First-principles data

Be4HfSi4Ti3 [P2/m] (strained +3% in shear between [010] and [001]) was studied in GGA-PBEsol, where its mean distance to the closest neighbouring atom equals 2.286 Å, its shortest Si nearest-neighbour distance equals 2.096 Å and its longest Si–X distance (X = first-shell neighbor) equals 2.138 Å.

Within GGA-PBE, ordered Mg0.75Zn0.25O [P4/mmm] (-3.6% axial strain along [001] at fixed cross-section) is found to have a mean distance to the closest neighbouring atom of 2.050 Å, a shortest O nearest-neighbour distance of 2.033 Å and a longest O–X distance (X = first-shell neighbor) of 2.137 Å.

CdSn2Te3 [P-3m1] (lattice fixed to that of CdGe2Te3) was studied in r²SCAN, where its mean distance to the closest neighbouring atom equals 2.990 Å and its avg. NN distance at the Sn site (6 neighbors) equals 3.037 Å.

Within GGA-PBEsol, Co2PdPt [Pmmm] ((001) in-plane biaxial strain of +1.5%, no out-of-plane cell relaxation) is found to have a mean distance to the closest neighbouring atom of 2.620 Å, a shortest Pd nearest-neighbour distance of 2.641 Å and a longest Pd–X distance (X = first-shell neighbor) of 2.679 Å.

B2CLuNi2 [I4/mmm] ((001) in-plane biaxial strain of +3%, no out-of-plane cell relaxation) was studied in GGA-PBEsol, where its mean distance to the closest neighbouring atom equals 1.865 Å, its shortest Ni nearest-neighbour distance equals 2.089 Å and its longest Ni–X distance (X = first-shell neighbor) equals 2.089 Å.

Within GGA-PBEsol, O6PbY2Zr [R32] (lattice fixed to that of Sc2PbZrO6) is found to have a mean distance to the closest neighbouring atom of 2.045 Å and an avg. NN distance at the Y site (6 neighbors) of 2.125 Å.

Within GGA-PBEsol, F2Mg [P42/mnm] (lattice fixed to that of MnF2) is found to have a mean distance to the closest neighbouring atom of 2.114 Å and an avg. NN distance at the Mg site (6 neighbors) of 2.117 Å.

AuLaO2 [R-3m] was studied in GGA-PBEsol (remark: doubtful), where its mean distance to the closest neighbouring atom equals 2.115 Å, its c lattice constant equals 17.83 Å and its avg. NN distance at the Au site (2 neighbors) equals 2.013 Å.